Calculated properties

[r2SCAN meta-GGA] RhAl (Pm-3m), Pd migration by the vacancy mechanism, on Al's site, paired with a vacancy of Al: QB(Pd, TS) from Bader charge analysis = -1.93 e, Pd magnetic moment at the saddle point = 0 μ_B, relaxation volume at the saddle point = 4.4 Å^3, d_min(Pd-Al) at the TS = 2.31 Å, d_min(Pd-Rh) at the TS = 2.64 Å
[HSE06 hybrid DFT] 4H-SiC (P63mc), Cl on C's site next to vanadium (V, which isn't a vacancy) on Si's site, 4H polytype, charge -1, spin 3/2, on the hexagonal site of C and the hexagonal site of Si, about Cs symmetry, nucleus: C with 4 Si at 1.87 to 1.89 Å, 3.3 Å from the atom with the most spin: ¹³C hyperfine tensor eigenvalue with the smallest absolute value = 5.10 MHz, middle principal component of the carbon-13 HFC tensor (ordered by magnitude) = 5.15 MHz, ¹³C hyperfine principal value Azz (largest in magnitude) = 8.41 MHz, core-polarization correction to the ¹³C Fermi-contact hyperfine coupling = -0.51 MHz
[r2SCAN meta-GGA] amorphous multicomponent oxide with In, Ga and Zn cations in a mole ratio of 2:1:3, Zn atom (bonded to 4 O; 3.94 Å from the defect) at an O vacancy with one H 3.6 Å away (charge -1; as H on metal; the missing O was bonded to 1 In, 2 Ga and 1 Zn; the metals nearest to the vacant site are Ga at 1.3 Å, In at 1.7 Å, Zn at 2.7 Å, Ga at 3.1 Å and Zn at 3.3 Å) (remark: such values missed their lab check; a learned potential made the glass; metals trap two of the electrons, and in HSE06 such forms are almost never as stable as charge +1): zinc-67 quadrupolar coupling C_Q = 24.8 MHz, EFG asymmetry parameter η = 0.53
[r2SCAN meta-GGA] Al3Sc (No. 221), L1₂ structure, shear on (110) along [001], all other stresses relaxed: strain along the plane normal under 1.4% shear = 0.0 %, strain along the plane normal under 3.5% shear = 0.1 %, strain along the plane normal under 7% shear = 0.2 %, strain along the plane normal under 10.5% shear = 0.4 %, strain along the plane normal under 14% shear = 0.9 %, strain along the plane normal under 17.5% shear = 1.5 %
[rev-vdW-DF2] Al(C2H5)3 adsorbed on Al-terminated Al3Ta(110) precovered with 5.0 I per nm², 1.4 nm² cell (remark: this method missed its lab check on clean surfaces; an adsorbed state may be short-lived; it may split as it lands; it binds differently on the clean surface): change in E_ads with respect to the pristine surface (positive = less strongly bound) = 0.78 eV
[HISS] V_In near the interface of coherently strained In0.5Ga0.5As on InP(001), 0.8 Å into the InP from interface 1, at a site bonded to 2 As + 2 P, Fermi level at the VBM of In0.5Ga0.5As, against tetragonal In (remark: one site in one model; the defect moves or rebonds away from this site; a hybrid's energy for a metal is a doubtful reference; not checked against measurements): defect formation energy in charge state +3 = 3.14 eV, defect formation energy in charge state +2 = 3.55 eV, defect formation energy in charge state 0 = 4.39 eV
[PBEsol on HSE06 geometries] m-HfO2, S_O-Y_Hf associate, 0 charge state, spin-1/2, at the O site with 3 Hf neighbors at an average distance of 2.08 Å, near-C1 symmetry (remark: this charge is never the stable one): net spin magnetization summed over all Hf sites = 0.02 electrons, net spin magnetization summed over all O sites = 0.46 electrons, net spin magnetization summed over all S sites = 0.50 electrons, net spin magnetization summed over all Y sites = 0.02 electrons
[RPBE ΔSCF on r2SCAN+rVV10 geometries] bare Al(111), surface Al atom (bonded to 7 Al, and to Cl and W of the adsorbate; 0.3 Å above the adsorbate-free surface's top heavy atom) beside the adsorbed product of the step WCl5 → WCl4* + Cl*, coverage 0.91 per nm² (remark: its lab check passed, but had no case like this; the product may have lower forms): EB(Al 2p3/2) (EF = 0, calibrated to one experimental line) = 73.21 eV, Al 2p3/2 BE shift from the substrate signal = 0.56 eV
[r2SCAN molecular dynamics] fluorinated monoclinic ZrO2(-111), with 18.0 F per nm², recoil ejection of F from the surface, kick 25° from the outward normal at a random open azimuth to the F atom, which has 1 F-Zr bond to the surface and is outermost, 1.33 nm² cell at 0 K, one trajectory after a recoil of 8.559 eV: potential energy change ΔV at 6.96 fs along the trajectory = 1.49 eV, potential energy change ΔV at 13.69 fs along the trajectory = 3.09 eV, potential energy change ΔV at 22.81 fs along the trajectory = 4.44 eV, potential energy change ΔV at 34.98 fs along the trajectory = 5.44 eV, potential energy change ΔV at 48.66 fs along the trajectory = 5.88 eV
[LAK on r2SCAN geometries] ZnTe (F-43m) with Sb replacing 3.12% of the Te atoms (5.6×10²⁰ cm⁻³), neutral dopants in a periodic supercell, lattice constants fixed at the undoped r2SCAN+rVV10 values, without SOC (remark: not checked against measurements): EF depth below EV (undoped host in the RBA, same hole density p) = 0.161 eV, rigid-band DOS at EF of the host at the same p-type carrier concentration = 5.2e+21 per eV per cm³
[PBE0-D3(BJ)/SMD//B3LYP-D4] Ge–H bond of GeH2(SiH3)–H, a SiGe cluster model, cleaved by OH⁻ with N(CH3)4⁺ in water, 3 additional explicit water molecules, 1 M preassociated etchant, direct pathway without adduct formation (remark: this method missed its lab check): Gibbs energy change ΔG for forming the prereaction complex from the separated reactants at 25 °C = 22.3 kJ mol⁻¹, Gibbs free energy of the intermediate (bond cleaved, new group on the central atom) relative to the separated reactants at 25 °C = 105.5 kJ mol⁻¹, relative free energy of the product complex (PC) at 25 °C, with the sum of the isolated reactants set to zero = 18.6 kJ mol⁻¹
[G0W0@ωB97X-D3(BJ)//ωB97X-D3(BJ)] gaseous InF(NH2)2, name: diamidofluoroindium (remark: not checked against measurements): binding energy of occupied level 2 counted down from the HOMO, degenerate levels counted once = 10.3 eV, binding energy of occupied level 3 counted down from the HOMO, degenerate levels counted once = 12.5 eV, binding energy of occupied level 4 counted down from the HOMO, degenerate levels counted once = 13.0 eV, binding energy of occupied level 5 counted down from the HOMO, degenerate levels counted once = 13.4 eV, binding energy of occupied level 6 counted down from the HOMO, degenerate levels counted once = 15.3 eV, binding energy of occupied level 7 counted down from the HOMO, degenerate levels counted once = 16.5 eV
[rev-vdW-DF2] hydroxylated α-Al2O3(0001) slab bearing 15.3 bridging OH per square nanometer of surface, band of the umbrella of CH3 bonded to N (2 modes per cell) at the reacting site before the step O-H* + O-SiMe2(NMe2)* → (O)2SiMe2* + HNMe2 (earlier: SiMe2(NMe2)2 binds at O-H and loses NMe2 as HNMe2), slab model with a cell area of 1.4 nm² (remark: not checked against measurements): IR intensity per cell with the field normal to the surface = 0.4 km/mol
[r2SCAN-D4//ωB97X-D3(BJ)] ligand redistribution GeH3CH2CH3(g) + Zn(C2H5)2(g) → GeH2(CH2CH3)2(g) + ZnH(C2H5)(g) (remark: not checked against measurements): H(TS) − H(separated reactants) at 298 K on the singlet (S = 0) surface = 120.6 kJ mol⁻¹
[r2SCAN+rVV10//rev-vdW-DF2] SiH3Cl(ads) → SiH3(ads) + Cl(ads) on acac-precovered (2.6 nm⁻²) Co/Si-terminated CoSi(100), 1.56 nm² cell, acac: acetylacetonate (remark: the same calculation in rev-vdW-DF2 missed its lab check on clean surfaces' barriers; the barrier may be too high, as the path starts above the reactants' lowest state; the slab's lower magnetic state isn't used): forward barrier Ea,fwd, referenced to the adsorbed reactant = 0.69 eV, reverse reaction barrier with respect to separately adsorbed products = 0.77 eV, saddle-point energy with respect to the gaseous reactant = -0.02 eV
[HSE06 hybrid DFT] N_O near the a-HfO2/a-In3GaZn2O8 interface, 0.5 Å from interface 1 in a-In3GaZn2O8, coordinated by 1 Ga, 1 Hf and 1 Zn (remark: one site in one model; a metastable level; the glass itself may hold the carrier; includes a wider rearrangement of the stack; not converged with the cell's size; this method missed its lab check; includes rebonding): E − EV of amorphous In3GaZn2O8 for the vertical +2 → +1 transition = 2.87 eV, E_rel (q: +2 → +1, after the vertical transition) = 1.33 eV, E − EV of amorphous In3GaZn2O8 for the vertical +1 → +2 transition = -0.24 eV, E_rel (q: +1 → +2, after the vertical transition) = 1.78 eV, configuration coordinate displacement ΔQ for the +2/+1 transition = 16.9 amu^½ Å
[r2SCAN meta-GGA] ordered Hf0.5Zr0.5O2 (No. 7), La_Hf, N↑ − N↓ equivalent to 2 μB at q = +1 and 1 μB at q = 0 (remark: the same atoms are lower as another defect; the host also self-traps holes; such energies were too low in their lab check): Franck-Condon photoionization energy for hole release from charge +1 = 0.93 eV
[HSE06-D3(BJ)//r2SCAN+rVV10] amorphous-state ZrF4, reaction Zr* + F* + Ga(NMe2)3(g) → Zr(NMe2)* + GaF(NMe2)2(g) at a top Zr atom (originally bonded to 6 F), in-plane supercell area: 1.39 nm2 (remark: not checked against measurements; one site of one small amorphous model): reaction energy ΔE for taking up the ligand = -0.03 eV
[HSE06 hybrid DFT] an O vacancy near the interface of amorphous Al2O3 on amorphous SiO2, 0.9 Å into the amorphous SiO2 from interface 1, total charge 0, reaction: Si-Si + HF → Si-F + H-Si (remark: one path at one site in one model; not checked against measurements): IS energy referenced to the separated reactants, neutral site and gas-phase HF = -0.16 eV, ETS − E(site⁰) − E(HF, gas) = 1.78 eV, final-state energy relative to the isolated neutral site and gas-phase HF = -0.08 eV
[LDA on r2SCAN+rVV10 geometries] free-standing ZrO2 slab (parent phase: monoclinic P21/c, orientation: (001), cation layers: 6), 2 × 1 lateral supercell, no passivation, Al_Zr ×1 and F_O ×1 per 54 Å² cell, dopants in the second cation plane (remark: the same calculation in r2SCAN+rVV10 missed its lab check): segregation energy relative to the film center (negative = favorable) = -0.517 eV per Al
[r2SCAN meta-GGA] amorphous multicomponent oxide with In, Ga and Zn cations in a mole ratio of 4:1:1, O atom (bonded to 4 In; 3.19 Å from the defect) at interstitial H (charge +1; as a hydroxyl; nearest metals In at 2.5 Å, Zn at 2.5 Å, In at 2.6 Å, In at 2.8 Å and In at 3.0 Å) (remark: not checked against measurements; a learned potential made the glass; without the cell's charged background, about 0.2 eV higher per unit of positive charge; with the core hole its sign may differ): O 1s binding energy shift without final-state effects, relative to the O average in the defect-free film = 0.46 eV, initial-state contribution to the O 1s binding energy shift, referenced to the same atom with no defect present = 0.37 eV
[PBEsol + Kubo-Greenwood] Ta (No. 229), random distribution of Br on the Ta sublattice, defect-to-lattice-site ratio 6.0:100, frozen ions, orientationally averaged: ρ_res = 43.6 micro-ohm cm, residual resistivity per unit defect concentration = 7.3 μΩ cm per % of sites
[PBEsol on r2SCAN geometries] Nb atom dissolved interstitially in amorphous NbN, relaxation started from the biggest holes in the network, averaged over sites (remark: the same calculation in r2SCAN missed its lab check; a learned potential made the glass; the glass settled further at some sites; other atoms move most in some hops; single hops understate the barrier to diffusion): lowest single-hop migration barrier = 2.10 eV
[r2SCAN meta-GGA] GaAs, Ga_As-Si_As associate, charge -1, Cs symmetry, local vibrational mode: the 2nd highest of 3 (remark: the structure may be metastable in r2SCAN; a nearby empty level may soften the modes too much): vibrational frequency in the harmonic approximation = 374 cm-1, harmonic wavenumber for a supercell of 64 lattice sites with single-k-point sampling = 378 cm-1, harmonic LVM frequency ω with ³⁰Si instead of ²⁸Si as the defect Si atom = 364 cm-1
[r2SCAN+rVV10 on rescaled rev-vdW-DF2 geometries] a layer of atomic N on the Si-terminated C49-TiSi2(021) surface, axes a < c < b, 4.9 N atoms/nm² (remark: the same calculation in rev-vdW-DF2 missed its lab check on pure metals; the real surface would probably be partly covered by its own adatoms): reaction energy per N atom for NH3(g) → N* + 3/2 H2(g), negative if exothermic = -0.35 eV
[r2SCAN+rVV10 on rescaled r2SCAN geometries] Ni2Si (No. 62), Cl bound to the Si vacancy, Cl coordinated by 9 Ni (remark: not checked against measurements; the small cell strains the interstitial, raising its energy): interstitial Cl–vacancy binding energy without zero-point correction (positive = attractive) = 4.47 eV, vacancy trap binding energy for the chlorine interstitial (attraction positive, r2SCAN ZPVE included) = 4.49 eV
[HSE06-D3(BJ)//r2SCAN+rVV10] (10-10)-oriented AlN surface, otherwise free of adsorbates, reaction OH* → O* + H* (decomposition of an adsorbed fragment; the group's H moves to a surface N atom that is three or more bonds from its site, and its O atom bonds to a surface Al atom that is two bonds from its site) at two bonded surface atoms (Al-OH and N-H), computational cell spanning 1.23 nm^2 (remark: not checked against measurements): ΔEr = 0.22 eV
[r2SCAN meta-GGA] a Si vacancy with added 2 H near the interface of HfO2/SiO2 on Si(001), 3.0 Å into the Si from interface 1, the upper (001) face of Si against SiO2 (remark: one site in one model; this method missed its lab check): r(Si-H) at charge 0 = 1.479 Å, harmonic Si-H stretch frequency at charge 0 = 2220 cm-1, Si-H stretch wavenumber with anharmonic correction, charge 0 = 2137 cm-1, harmonic Si–deuterium stretch wavenumber, q = 0 = 1597 cm-1, ν_anh(Si-D), charge 0 = 1555 cm-1
[DD-PBE0 on HSE06 geometries] bixbyite Y2O3, Ca_Y-F_O associate, charge -1, spin 1/2, on the Y site with 6 O at a mean 2.28 Å, about C1 symmetry, nucleus: Ca with 5 O at 2.27 to 2.38 Å and 1 F at 2.30 Å, part of the defect, 4.24 Å from the atom with the most spin (remark: the isotropic part lacks core polarization): isotropic hyperfine coupling constant a_iso of ⁴³Ca = -1.81 MHz, anisotropic ⁴³Ca hyperfine constant b (A∥ = a + 2b) = -0.09 MHz
[HSE06 on r2SCAN geometries] amorphous multicomponent oxide with In, Ga and Zn cations in a mole ratio of 1:4:1, Ga atom (bonded to 4 O at 1.81 to 1.88 Å) (the higher in coupling of 2 such), defect-free quenched configuration #4 (remark: such values missed their lab check; a learned potential made the glass): ⁷¹Ga NMR quadrupolar coupling parameter C_Q = 24.2 MHz
[r2SCAN+rVV10//rev-vdW-DF2] elementary step (CH3)2NNH2* → N(CH3)2* + NH2* over Ir(111) in the presence of 2.9 preadsorbed CH2CHCH2 species per nm², periodic surface cell of 1.03 square nanometres (remark: the same calculation in rev-vdW-DF2 missed its lab check on clean surfaces' barriers; the layer rearranges into a higher form than its reference, and a lower one may exist; any barrier to entering the layer is left out): saddle-point energy with respect to the gaseous reactant = -1.10 eV
[r2SCAN on HSE06 geometries] GaP, Cu_Ga, charge -1, spin 1/2, about C1 symmetry, nucleus: Cu with 4 P at 2.29 to 2.30 Å, part of the defect and with the most spin (remark: transition-metal guests' couplings missed their lab check; the orbital term is left out, and may be large): dipolar ⁶³Cu hyperfine coupling A_dip (A∥ = A_iso + 2A_dip) = -77.1 MHz